DFT results

1. rhombohedral S$_{4}$Sn$_{3}$Te$_{4}$Ti (R3m), -0.8% isotropic strain within the (0001) plane: PBEsol density of electronic states g(E) within roughly 0.4 eV on either side of the Fermi level 0.395 states/eV per atom, ΔE vs. the undeformed cell 0.719 meV per atom, direction-averaged in-plane stress σ$_{ip}$ (positive for tension) -0.362 GPa
2. tetragonal Ca$_{3}$Cl$_{2}$Cu$_{2}$O$_{4}$ (I4/mmm), +1% biaxial (001) strain at constant perpendicular cell length: PBEsol (remark: doubtful) density of electronic states g(E) within roughly 0.4 eV on either side of the Fermi level 0.155 states/eV per atom
3. orthorhombic O$_{8}$Ti$_{3}$V (Cmmm), -1.2% isotropic strain within the (001) plane: PBEsol (remark: doubtful) density of electronic states g(E) within roughly 0.4 eV on either side of the Fermi level 0.288 states/eV per atom, spin polarization P close to the Fermi level 84.84 %
4. trigonal Pt$_{2}$SSe$_{7}$Ti$_{2}$ (P3m1), sheared by +5.4% between the [1-100] and [11-20] axes: PW91 density of electronic states g(E) within roughly 0.4 eV on either side of the Fermi level 0.301 states/eV per atom
5. trigonal NbS$_{4}$Ta (P-3m1): PBE+D3(BJ) density of electronic states g(E) within roughly 0.4 eV on either side of the Fermi level 0.467 states/eV per atom
6. orthorhombic As$_{4}$Ca$_{3}$Zn$_{4}$ (Immm), at p = 2.5 GPa: PBEsol density of electronic states g(E) within roughly 0.4 eV on either side of the Fermi level 0.186 states/eV per atom
7. trigonal Al$_{10}$MoW (P312): LAK density of electronic states g(E) within roughly 0.4 eV on either side of the Fermi level 0.172 states/eV per atom
8. HfTiNbN3 (P-3m1), P-3m1 order with 33% unlike pairs: WC density of electronic states g(E) within roughly 0.4 eV on either side of the Fermi level 0.408 states/eV per atom
9. monoclinic Si$_{2}$TaZr (Pm): WC density of electronic states g(E) within roughly 0.4 eV on either side of the Fermi level 0.445 states/eV per atom
10. orthorhombic C$_{7}$Si$_{5}$ (Amm2), at p = 0.5 GPa: rev-vdW-DF2 (remark: doubtful) density of electronic states g(E) within roughly 0.4 eV on either side of the Fermi level 0.171 states/eV per atom
11. monoclinic NbO$_{8}$V$_{3}$ (Cm): r²SCAN density of electronic states g(E) within roughly 0.4 eV on either side of the Fermi level 0.243 states/eV per atom, spin polarization P close to the Fermi level 99.92 %, maximum local spin moment 1.230 μB
12. orthorhombic arsenic, at p = 2 GPa: r²SCAN+rVV10 density of electronic states g(E) within roughly 0.4 eV on either side of the Fermi level 0.105 states/eV per atom
13. HfZr3Se8 (R-3m), at 7.5 GPa: rev-vdW-DF2 (remark: doubtful) density of electronic states g(E) within roughly 0.4 eV on either side of the Fermi level 0.439 states/eV per atom
14. monoclinic C$_{3}$N$_{5}$Zr$_{8}$ (C2/m), ordered C2/m structure with 54% unlike-atom pairs: WC density of electronic states g(E) within roughly 0.4 eV on either side of the Fermi level 0.267 states/eV per atom
15. trigonal Al$_{10}$TaW (P312): r²SCAN (remark: doubtful) density of electronic states g(E) within roughly 0.4 eV on either side of the Fermi level 0.253 states/eV per atom
16. W2TiVO8 (Pmmm), +3% biaxial strain in the (001) plane: SCAN (remark: doubtful) density of electronic states g(E) within roughly 0.4 eV on either side of the Fermi level 0.658 states/eV per atom
17. orthorhombic AlHf (Imma): PBEsol density of electronic states g(E) within roughly 0.4 eV on either side of the Fermi level 0.528 states/eV per atom, energy per atom referenced to the P-6m2 atomic arrangement -154.1 meV per atom
18. orthorhombic Ge$_{3}$SiTi$_{2}$ (C222): PBE (remark: doubtful: the average over energy may be far from the value at the Fermi level itself, and can even change the other way) density of electronic states g(E) within roughly 0.4 eV on either side of the Fermi level 0.354 states/eV per atom
19. trigonal C$_{2}$FSc$_{3}$ (P-3m1), ordered P-3m1 structure with 17% unlike-atom pairs: r²SCAN density of electronic states g(E) within roughly 0.4 eV on either side of the Fermi level 0.474 states/eV per atom, total energy with respect to the P-3m1 configuration with 33% unlike-atom pairs 345.2 meV per atom
20. rhombohedral C$_{2}$GeSi$_{11}$ (R3m), -2.4% isotropic strain within the (0001) plane: PBEsol density of electronic states g(E) within roughly 0.4 eV on either side of the Fermi level 0.156 states/eV per atom, ΔE vs. the undeformed cell 11.11 meV per atom, direction-averaged in-plane stress σ$_{ip}$ (positive for tension) -4.065 GPa
21. monoclinic GeHfSi$_{7}$Ti$_{7}$ (Pm), at p = 3 GPa: r²SCAN density of electronic states g(E) within roughly 0.4 eV on either side of the Fermi level 0.351 states/eV per atom
22. TiNb4VN6 (Pmm2), at 8 GPa: LAK density of electronic states g(E) within roughly 0.4 eV on either side of the Fermi level 0.485 states/eV per atom
23. Fe2InO4 (R-3m), no spin: PBE density of electronic states g(E) within roughly 0.4 eV on either side of the Fermi level 0.863 states/eV per atom
24. trigonal Ag$_{5}$Al$_{5}$Cu$_{2}$ (P3m1), fixed Ag$_{5}$Cu$_{2}$In$_{5}$ cell: rev-vdW-DF2 (remark: doubtful: a control may not isolate what it is meant to, or may not be quite as described) density of electronic states g(E) within roughly 0.4 eV on either side of the Fermi level 0.362 states/eV per atom